{"compound": "ZnGa₂SnN₄", "space_group": "No. 121", "method": "HSE06", "calculated band-gap energy [eV]": 1.90}
{"compound": "LiBaV₂Si₄O₁₂", "space_group": "No. 12", "method": "r²SCAN+U", "mass per unit volume [g cm⁻³]": 4.05, "formation energy ΔEcp relative to the most competing phases [meV per atom]": 86}
{"compound": "SrCu₂Ga", "space_group": "No. 166", "method": "linear response in r²SCAN", "EPC constant λ calculated with r2SCAN": 0.44}
{"compound": "LiNi₂Be", "space_group": "No. 225", "method": "PBEsol", "mass per unit volume [g cm⁻³]": 5.98, "formation energy ΔEcp relative to the most competing phases [meV per atom]": 84, "DOS(EF) [per eV per atom]": 0.33}
{"compound": "HfGeI6", "space_group": "R3", "method": "r2SCAN", "total magnetic moment per atom [μ_B/atom]": 0.00}
{"compound": "Tl₃TaO₄", "space_group": "No. 217", "method": "r²SCAN with spin-orbit coupling", "VB-edge spin splitting Δv from r2SCAN [meV]": 4, "energy of the split-off conduction band above the conduction band edge with the r²SCAN meta-GGA [eV]": 0.417, "r²SCAN spin-splitting energy ΔE at the CBM [meV]": 0.000, "r²SCAN linear spin-splitting constant α_CBM [eV Å]": 0.00, "Rashba-like share of the spin pattern at the bottom of the conduction band (r2SCAN meta-GGA) [%]": 0.00}
{"compound": "Ba₂Hf₃O₈", "space_group": "No. 12", "method": "r2SCAN", "bulk modulus [GPa]": 112}
{"compound": "ordered Cs₀.₅Rb₀.₅Au", "space_group": "No. 225", "method": "r2SCAN", "atomic volume [Å³ per atom]": 37.2}
{"compound": "BeBON", "space_group": "No. 160", "method": "evGW0", "calculated band-gap energy [eV]": 7.79}
{"compound": "Sr₂IrIn₂As₃", "space_group": "No. 187", "method": "r2SCAN", "bulk modulus [GPa]": 65}
{"compound": "Ta₅Ge₃", "space_group": "No. 140", "method": "r2SCAN", "shear modulus of elasticity [GPa]": 119, "elastic modulus [GPa]": 302}
{"compound": "BeTe", "space_group": "No. 216", "method": "r2SCAN", "highest principal lattice thermal conductivity (LTC) at 300 K from an r2SCAN phonon BTE calculation [W/(m·K)]": 77.32}
{"compound": "Cr₂Ti₂O₇", "space_group": "No. 2", "method": "HSEsol", "remark": "without LO-TO splitting", "top zone-centre optical mode [cm⁻¹]": 839}
{"compound": "PtSnS4", "space_group": "R-3m", "method": "r²SCAN+rVV10", "atomic volume [Å³ per atom]": 21.2}
{"compound": "HfTi₂N₂", "space_group": "No. 71", "method": "derived from Eliashberg theory (on r²SCAN's linear response, with PBEsol's spin-orbit correction)", "clean-limit depairing current density [MA/cm²]": 2}
{"compound": "BaC₂O₅", "space_group": "No. 7", "method": "HSE06", "clamped-ion dielectric permittivity ε(∞)": 2.43, "lowest optical phonon frequency at Γ [cm⁻¹]": 59, "highest Γ-point phonon frequency including LO–TO splitting [cm⁻¹]": 1844}
{"compound": "C14 Laves phase TbRe₂", "method": "r2SCAN", "mass per unit volume [g cm⁻³]": 15.81, "formation energy ΔEcp relative to the most competing phases [meV per atom]": -175, "DOS(EF) [per eV per atom]": 0.73}
{"compound": "ordered Hg₀.₂Zn₀.₈SiAs₂", "space_group": "No. 5", "method": "r²SCANh", "clamped-ion dielectric permittivity ε(∞)": 10.81, "lowest optical phonon frequency at Γ [cm⁻¹]": 44, "highest Γ-point phonon frequency including LO–TO splitting [cm⁻¹]": 416}
{"compound": "Al₂AsS₄", "space_group": "No. 126", "method": "r2SCAN", "total magnetic moment per atom [μ_B/atom]": 0.00}
{"compound": "CsNbWTe₄", "space_group": "No. 57", "system": "temperature: 600, bands: hse06, carriers: holes, doping: 19", "method": "strained cells' levels (r²SCAN, without spin-orbit coupling)", "hole deformation potential Ξh [eV]": 1.0}
{"compound": "AcSn₃ (221) surface", "space_group": "No. 221", "method": "LDA", "surface energy γ [J/m^2]": 0.74}
{"compound": "ScSiTe₃", "space_group": "No. 148", "system": "temperature: 900, bands: hse06, doping: 19", "method": "r²SCAN's bands fitted to HSE06's (with spin-orbit coupling)", "HSE06+SOC band gap of the bands used (negative for band overlap) [eV]": 1.05}
{"compound": "LiCa₇Y₂BiS₄F₁₆", "space_group": "No. 107", "method": "r²SCAN+rVV10", "atomic volume [Å³ per atom]": 14.8}
{"compound": "Sc₅Pt₂Au₃Sn₃Sb₂", "space_group": "No. 44", "system": "temperature: 300, bands: hse06, carriers: holes, doping: 19", "method": "strained cells' stresses (r²SCAN)", "longitudinal elastic stiffness given to AMSET [GPa]": 179}